| formula | space group | system | theory | remark | result |
|---|---|---|---|---|---|
| Ti$_{2}$SnSSe$_{5}$ | P3m1, #156 | fixed Hf$_{2}$SnSSe$_{5}$ cell | rVV10 | without LO-TO splitting | highest zone-center phonon frequency 269 cm-1 |
| InAlB$_{2}$Sb$_{4}$ | Pmm2, #25 | - | r2SCAN+SOC | - | volume 24.7 Å³/atom |
| GeHfO$_{4}$ | Cmmm, #65 | - | vdW-DF | - | formation energy -2.71 eV/atom |
| Ag$_{2}$Sb | Fm-3m, #225 | - | PBEsol | - | density of states within about 0.2 eV of the Fermi level 0.373 states/eV per atom; mean Fermi velocity 9.290 10⁵ m/s |
| Eu$_{4}$O$_{4}$SeS | C2/m, #12 | - | PBEsol | - | density of states within about 0.4 eV of the Fermi level 2.060 states/eV per atom; spin polarisation near the Fermi level 99.01 %; shear modulus (Hill average) 49.18 GPa; Young's modulus (Hill average) 126.3 GPa; highest zone-centre vibration of the computed cell 443.5 cm⁻¹; largest spin moment on one atom 6.116 μB |
| Ru$_{3}$As$_{7}$P$_{5}$ | P1, #1 | - | PBEsol | without LO-TO splitting | highest zone-center phonon frequency 424 cm-1 |
| Mg4SSeTe2 | R3m, rhombohedral | - | HSE06 | - | formation energy -1.22 eV/atom |
| Cs$_{5}$F$_{4}$I | C2/m, #12 | - | DD-r2SCANH | - | computed band gap 6.30 eV |
| Sb$_{4}$O$_{4}$TeS | Cmmm, #65 | - | r2SCAN+rVV10 | - | formation energy -0.87 eV/atom |
| Zr$_{2}$VSi$_{2}$Ge | Cmmm, #65 | - | r²SCAN | - | volume 16.6 Å³/atom |
| ordered In$_{0.5}$Ga$_{0.5}$ | P4/mmm, #123 | fixed InSn cell | AM05 | - | density of states within about 0.2 eV of the Fermi level 0.488 states/eV per atom |
| BeZnSe$_{2}$ | P-4m2, #115 | [001] axis strained uniaxially by -1% | HSE06+BSE | - | refractive index at 589 nm with excitons 2.735 |